DFT results

Within DFT-PBEsol, Sr5In4Al [P4/mmm] is found to have an incompressibility of 33 GPa.
Within SevenNet-l3i5 (machine-learned potential), Ga<sub>2</sub>AlN<sub>3</sub> [I-4m2] is found to have an incompressibility of 178 GPa.
Within rev-vdW-DF2, K3BaSe2Br [P4/mmm] is found to have an incompressibility of 20 GPa.
Within DFT-PBE, YNiBi [F-43m] (on the lattice of YPtBi) is found to have an incompressibility of 46 GPa.
Within DFT-PBEsol, mercury telluride (HgTe) [P6<sub>3</sub>/mmc] is found to have an incompressibility of 57 GPa. In experiments on HgTe (F-43m), the bulk modulus is 47.59 GPa.
Within DFT-PBEsol, Ta<sub>2</sub>Br [C2/m] is found to have an incompressibility of 123 GPa.
Within PET-OMat-S (machine-learned potential), MnAu [Pm-3m] (remark: not the ground state) is found to have an incompressibility of 104 GPa.
Within DFT (r2SCAN), SrSe [Fm-3m] (on the lattice of SrTe) is found to have an incompressibility of 17 GPa. When unstrained SrSe (NaCl type, Fm-3m) is measured, the bulk modulus is 43 GPa (mean cation polyhedral modulus, equals crystal's by symmetry).
CoCu [P-3m1] was studied in MACE-MPA-0 (machine-learned potential), where its incompressibility equals 159 GPa.
In<sub>3</sub>GaNSb<sub>3</sub> [Amm2] was studied in PET-MAD-S 1.6 (machine-learned potential), where its incompressibility equals 54 GPa.
In<sub>3</sub>Al<sub>4</sub>P<sub>5</sub>As<sub>2</sub> [Cm] was studied in PET-MAD-S 1.6+D3(BJ) (machine-learned potential), where its incompressibility equals 72 GPa.
Within PET-OMat-S+D3(BJ) (machine-learned potential), AlB<sub>3</sub>N<sub>2</sub>P<sub>2</sub> [Imm2] is found to have an incompressibility of 57 GPa.
Co12ZnAl3 [P4/mmm] was studied in PET-OMat-S (machine-learned potential), where its incompressibility equals 173 GPa.
Within DFT (r2SCAN), Ba<sub>2</sub>YBiO<sub>6</sub> [Fm-3m] (same cell size and shape as Ba<sub>2</sub>YNbO<sub>6</sub>) is found to have an incompressibility of 163 GPa.
Within PET-OMat-S (machine-learned potential), Ge<sub>3</sub>Hf<sub>3</sub>N<sub>8</sub> [R3] is found to have an incompressibility of 147 GPa.
Ag<sub>2</sub>CuAl [Pmm2] was studied in PET-MAD-S 1.6 (machine-learned potential), where its incompressibility equals 108 GPa.